AuCs4I2Cl (No. 10) | r²SCAN (remark: doubtful) | effective mass of electrons 0.67 m_e
BaCdSe2O6 (R-3) | r²SCAN+D3(BJ) | effective mass of electrons 2.39 m_e
YWN3 (Pm) | GGA-PBEsol | effective mass of electrons 0.27 m_e
SnHf2GeO8 (No. 35) | mBJ | effective mass of electrons 0.53 m_e
RbCsSeF6 (No. 156) | r²SCAN | effective mass of electrons 1.78 m_e
Mg3Be2Se5 (No. 160) | rev-vdW-DF2 | effective mass of electrons 0.20 m_e
BiScCs2Te4 (No. 10) | LDA (remark: doubtful) | effective mass of electrons 0.69 m_e
AuAlS2 (R-3m) | SG4 | effective mass of electrons 0.29 m_e